Simulation summary

RPBE//r2SCAN+rVV10 predicts that the reaction InCl3(g) → InCl2* + Cl* (dissociative adsorption; the two halves go to neighbouring atoms of two dimers in one row) at whichever two nearby dimer atoms give the lowest path (bare Ge and bare Ge) on clean Ge(001)-2x1 (surface cell area 2.56 nm²) (remark: r2SCAN+rVV10 missed its lab check on barriers; a lower path may exist; a state with two lone dangling bonds may have a lower, spin-polarized form; the saddle may be that of another motion) has an activation barrier (from the adsorbed state) of 0.40 eV and a transition-state energy (relative to the separated reactants) of -1.20 eV.

r2SCAN+rVV10 predicts that the etch step F2(g) → F (on the site's own Si and its neighbour Si) + F (on the site's own Si), with the surface's Si-Si parted (the first reaction of F2 near the Si-Si back bond of (*Si)(*SiF)SiF2; once the site has reacted with 1 F2) on Si(110), with one F on each top Si atom (1.25 nm² cell) (remark: this method missed its lab check on barriers; another bond may react more easily) has an activation barrier (from the adsorbed state) of 0.05 eV, a transition-state energy (relative to the separated reactants) of -0.12 eV, a reverse barrier of 7.08 eV and an overall barrier (largest rise from any state to a later one) of 0.05 eV.

HSE06-D3(BJ)//r2SCAN+rVV10 gives the reaction N-H* + SiH3(NiPr2) → N-SiH3* + HNiPr2 (first ligand exchange) on GaN(10-10), with one NH2 on each top Ga and one H on each top N (0.99 nm² cell) (remark: r2SCAN+rVV10 missed its lab check on barriers; a higher saddle may lie on the way) an activation barrier (from the adsorbed state) of 0.93 eV, a transition-state energy (relative to the separated reactants) of 0.24 eV, a reverse barrier (from the adsorbed products) of 0.83 eV and an overall barrier (largest rise from any state to a later one, desorption included) of 0.93 eV.

RPBE//r2SCAN+rVV10 predicts that the etch step (*O)3SiF + CF4(g) → (*O)2SiF2 + *OCF3 (CF4 breaking the Si-O back bond) on SiO₂ (amorphous, OH surface density 4.1/nm²) (reacting Si: initial d(Si-F) = 1.58 Å, d(Si-O) = 1.60, 1.61, 1.63 Å, 1.63 Å bond broken, 1.45 nm² supercell) (remark: r2SCAN+rVV10 missed its lab check on barriers; one patch of a glass that a learned potential made; one site of one small amorphous model; the reference surface relaxed to a lower form; the surface is metastable, as it has a lower form) has an activation barrier (from the adsorbed state) of 3.27 eV, a transition-state energy (relative to the separated reactants) of 3.53 eV, a reverse barrier of 4.42 eV and an overall barrier (largest rise from any state to a later one) of 3.53 eV.

RPBE//r2SCAN+rVV10 gives the etch step (*N)3Si(OH) + H2O(g) + H2O(g) → (*N)2Si(OH)2 + *NH + H2O(g) (H2O breaking the Si-N back bond, with a second H2O as the proton's relay) on β-Si3N4(10-10) with 4.5 NH2 and 4.5 NH per nm² (1.32 nm² cell) (remark: r2SCAN+rVV10 missed its lab check on barriers) an activation barrier (from the adsorbed state) of 2.98 eV, a transition-state energy (relative to the separated reactants) of 2.50 eV and a reverse barrier (from the adsorbed products) of 1.72 eV.

rev-vdW-DF2//r2SCAN+rVV10 gives the reaction SnH2* → SnH* + H* (decomposition of an adsorbed fragment; the group's H moves to a surface Ge atom that is two bonds from its site) bridging the two atoms of one dimer (Ge and Ge) on otherwise clean Si(001)-2×1, with its top layer of Ge (2.36 nm² cell) (remark: r2SCAN+rVV10 missed its lab check on barriers) an activation barrier of 0.38 eV and a reverse barrier of 0.95 eV.

PBE0-D3(BJ) on r2SCAN+rVV10 geometries gives the reaction Si-O + HBr → Si-Br + H-O of one molecule with one Si-O bond in Hf₂Si₂O₅N₂ in non-crystalline form (at one 1.6 Å bond picked for a low transition state and for a low product, with the attacked Si bonded to 3 O and 1 N, and the leaving O to 1 Si and 1 Hf at an angle of 137° to the bond) (remark: barely checked against measurements; a learned potential made the glass; other bonds change too; probably about 0.2 eV too low, to judge by coupled cluster on molecules; the search is unsure in glasses with a metal; the highest of 2 saddles; includes the molecule's move from another atom, where it may react more easily; the attacked bond doesn't fully break) an activation barrier (from the molecule's lowest state beside the bond) of 0.38 eV.